Computed values

compound	symmetry	case	theory	remark	surface formation energy [J m⁻²]
TiRh2Si	I4/mmm	(100) surface, 3.9 Å film	MACE-MPA-0 (machine-learned potential)	-	1.85
Ta2Ni3Al	P63/mmc	(10-10) surface, 12.6 Å film	LDA	doubtful: it includes the strain energy of another functional's geometry	3.31
LiAuP2	C2/m	(010) surface, 8.0 Å film	PBEsol	-	0.84
(112̄0)-oriented NiRhRu₄ surface	#156	5.3 Å thin film	PBEsol	-	3.43
(112̄0)-oriented TlKCl₂ surface	#160	6.5 Å thin film	SevenNet-l3i5 (machine-learned potential)	-	0.15
(100)-oriented MgBaS₂ surface	#62	14.3 Å thin film	r²SCAN+SOC	doubtful: it includes the strain energy of another functional's geometry	0.70
Ca3Pd2Au	P4/mmm	(110) surface, 4.9 Å film	PBEsol	-	0.70
(100)-oriented Sr₂TeH₂ surface	#139	12.3 Å thin film	PET-OMAD-S+D3(BJ) (machine-learned potential)	-	1.18